DFT results

Formula & Symmetry & Case & Functional & Remark & Result \\
\hline
ordered ZnS$_{0.5}$Se$_{0.5}$ & P3m1 & P$_{S}$ defect (site 4 of 4), x_P = 8.33% & DFT (PBEsol) & doubtful & total spin moment m$_s$ of the cell 0.019 Bohr magnetons; maximum atom-resolved spin moment 0.002 Bohr magnetons \\
CsICl$_2$ & R-3m & Se$_{I}$ defect, 1 in every 8 substituted & DFT (PBEsol) & - & total spin moment m$_s$ of the cell 1 Bohr magnetons; maximum atom-resolved spin moment 0.302 Bohr magnetons \\
WMo3S6Se2 & Pmm2 & Br substituting for Se, 1 in 4 & PBE+D3(BJ) & doubtful & total spin moment m$_s$ of the cell 0.092 Bohr magnetons; maximum atom-resolved spin moment 0.025 Bohr magnetons \\
Be5O4S & R3m & As substituting for S, 1 in 4 & vdW-DF2 & doubtful & total spin moment m$_s$ of the cell 0.000 Bohr magnetons; maximum atom-resolved spin moment 0.000 Bohr magnetons \\
Ti$_2$ZrHfO$_8$ & I-4 & neutral V$_{Ti}$ defect (site 1 of 2), supercell of 24 atoms & DFT (PBEsol) & - & total spin moment m$_s$ of the cell 4 Bohr magnetons; maximum atom-resolved spin moment 0.653 Bohr magnetons \\
Mg$_2$NaKAs$_2$ & P4mm & neutral Na$_{Mg}$ defect, supercell of 24 atoms & DFT (PBEsol) & doubtful & total spin moment m$_s$ of the cell 0.332 Bohr magnetons; maximum atom-resolved spin moment 0.046 Bohr magnetons \\
MgTa2O6 & Pmn21 & N substituting for O (site 4 of 4), 1 in 24 & r2SCAN+D3(BJ) & - & total spin moment m$_s$ of the cell 1 Bohr magnetons; maximum atom-resolved spin moment 0.615 Bohr magnetons \\
Ge$_5$Si & P6$_3$mc & neutral V$_{Ge}$ defect (site 1 of 5), supercell of 36 atoms & r2SCAN meta-GGA & doubtful: the moment doesn't fit the electron count, so bands are partly filled on this k-mesh & total spin moment m$_s$ of the cell 0.629 Bohr magnetons; maximum atom-resolved spin moment 0.148 Bohr magnetons \\
ordered Zr$_{0.25}$Hf$_{0.75}$O$_2$ & P2/m & Cl$_{O}$ defect (site 3 of 4), 1 in every 16 substituted & DFT (PBE) & doubtful & total spin moment m$_s$ of the cell 0.500 Bohr magnetons; maximum atom-resolved spin moment 0.086 Bohr magnetons \\
AlB$_3$P$_4$ & P-43m & neutral P$_{i}$ defect, supercell of 32 atoms & DFT (PBEsol) & - & total spin moment m$_s$ of the cell 0.992 Bohr magnetons; maximum atom-resolved spin moment 0.052 Bohr magnetons \\
Zr$_2$GeSiO$_8$ & I-4 & neutral V$_{Zr}$ defect (site 1 of 2), supercell of 24 atoms & DFT (PBE) & - & total spin moment m$_s$ of the cell 3.999 Bohr magnetons; maximum atom-resolved spin moment 0.631 Bohr magnetons \\
GeSi5N8 & Pm & neutral N vacancy (site 2 of 8), 28-atom cell & DFT (PBEsol) & doubtful: the moment doesn't fit the electron count, so bands are partly filled on this k-mesh & total spin moment m$_s$ of the cell 0.875 Bohr magnetons; maximum atom-resolved spin moment 0.061 Bohr magnetons \\
ordered KBr$_{0.5}$Cl$_{0.5}$ & P4/mmm & neutral V$_{Cl}$ defect, supercell of 32 atoms & r2SCAN meta-GGA & - & total spin moment m$_s$ of the cell 1 Bohr magnetons; maximum atom-resolved spin moment 0.014 Bohr magnetons \\
KIF$_4$ & Fmmm & S$_{I}$ defect, 1 in every 4 substituted & SCAN & - & total spin moment m$_s$ of the cell 1 Bohr magnetons; maximum atom-resolved spin moment 0.448 Bohr magnetons \\
Al4Se3S & P3m1 & neutral Al vacancy (site 3 of 4), 32-atom cell & HSE06 hybrid DFT & doubtful & total spin moment m$_s$ of the cell 0.500 Bohr magnetons; maximum atom-resolved spin moment 0.025 Bohr magnetons \\
ordered Sn$_{0.5}$Si$_{0.5}$C & P3m1 & P$_{Si}$ defect (site 1 of 3), 1 in every 9 substituted & rSCAN & doubtful: the moment doesn't fit the electron count, so bands are partly filled on this k-mesh & total spin moment m$_s$ of the cell 0.606 Bohr magnetons; maximum atom-resolved spin moment 0.041 Bohr magnetons \\
BaI$_2$ & P31m & neutral V$_{I}$ defect (11-fold site), supercell of 27 atoms & DFT (PBEsol) & doubtful: the moment doesn't fit the electron count, so bands are partly filled on this k-mesh & total spin moment m$_s$ of the cell 0.750 Bohr magnetons; maximum atom-resolved spin moment 0.029 Bohr magnetons \\
w-BN & - & Zn substituting for B, 1 out of 18 & PBEsol0 & doubtful & total spin moment m$_s$ of the cell 0.500 Bohr magnetons; maximum atom-resolved spin moment 0.094 Bohr magnetons \\
O3-type NaCrS2 & R-3m & P substituting for S, 1 in 14 & PBE+U & - & total spin moment m$_s$ of the cell 20 Bohr magnetons; maximum atom-resolved spin moment 3.215 Bohr magnetons \\
Al$_2$Mg$_3$O$_6$ & R3m & N$_{O}$ defect (site 1 of 6), x_N = 5.56% & PBE+D3(BJ) & - & total spin moment m$_s$ of the cell 1 Bohr magnetons; maximum atom-resolved spin moment 0.847 Bohr magnetons \\
ordered AlSb$_{0.5}$As$_{0.5}$ & P-4m2 & neutral Li$_{i}$ defect, supercell of 32 atoms & PBE+D3(BJ) & doubtful & total spin moment m$_s$ of the cell 0.410 Bohr magnetons; maximum atom-resolved spin moment 0.007 Bohr magnetons \\
ordered WS$_{0.25}$Se$_{1.75}$ & P3m1 & neutral S$_{W}$ defect (site 4 of 4), supercell of 36 atoms & PBE+D3(BJ) & doubtful: the moment doesn't fit the electron count, so bands are partly filled on this k-mesh & total spin moment m$_s$ of the cell 0.511 Bohr magnetons; maximum atom-resolved spin moment 0.123 Bohr magnetons \\
BiSbS2I2 & Pmc21 & Sn substituting for Bi, 1 in 4 & HSE06 hybrid DFT & doubtful & total spin moment m$_s$ of the cell 0.000 Bohr magnetons; maximum atom-resolved spin moment 0.000 Bohr magnetons \\
GeSn2N4 & Pm & Al substituting for Sn (site 1 of 4), 25% Al & RPBE & doubtful: the moment doesn't fit the electron count, so bands are partly filled on this k-mesh & total spin moment m$_s$ of the cell 0.747 Bohr magnetons; maximum atom-resolved spin moment 0.303 Bohr magnetons \\
Al$_5$ScN$_6$ & R3 & neutral V$_{Al}$ defect (site 2 of 3), supercell of 24 atoms & DFT-LDA & - & total spin moment m$_s$ of the cell 3 Bohr magnetons; maximum atom-resolved spin moment 0.810 Bohr magnetons \\
AlIn$_3$Sc$_3$N$_7$ & Cm & neutral V$_{Sc}$ defect (site 2 of 3), supercell of 28 atoms & DFT (PBEsol) & doubtful & total spin moment m$_s$ of the cell 0.974 Bohr magnetons \\
CrCuOS & Pm & neutral V$_{Cr}$ defect (6-fold site), supercell of 32 atoms & DFT-LDA & doubtful: the moment doesn't fit the electron count, so bands are partly filled on this k-mesh & total spin moment m$_s$ of the cell 2.388 Bohr magnetons; maximum atom-resolved spin moment 2.550 Bohr magnetons \\
TiSiO$_4$ & Cmmm & neutral V$_{Si}$ defect, supercell of 24 atoms & revPBE & - & total spin moment m$_s$ of the cell 3.938 Bohr magnetons; maximum atom-resolved spin moment 0.836 Bohr magnetons \\
GaIn$_2$PAs$_2$ & Imm2 & Ti$_{In}$ defect (next to 4 As), 1 in every 10 substituted & r2SCANh & doubtful & total spin moment m$_s$ of the cell 1 Bohr magnetons \\
Cd8S7Se & Cmmm & P substituting for S (site 2 of 3), 7.14% P & DFT (PBEsol) & doubtful: the moment doesn't fit the electron count, so bands are partly filled on this k-mesh & total spin moment m$_s$ of the cell 0.553 Bohr magnetons; maximum atom-resolved spin moment 0.102 Bohr magnetons \\
GaIn$_2$ScO$_6$ & R3 & Pb$_{Ga}$ defect, 1 in every 4 substituted & DFT (PBEsol) & doubtful & total spin moment m$_s$ of the cell 0.482 Bohr magnetons; maximum atom-resolved spin moment 0.114 Bohr magnetons \\
NbCuCs$_2$Se$_4$ & Fddd & Zn$_{Cu}$ defect, x_Zn = 25% & DFT (PBE) & doubtful & total spin moment m$_s$ of the cell 0.000 Bohr magnetons; maximum atom-resolved spin moment 0.000 Bohr magnetons \\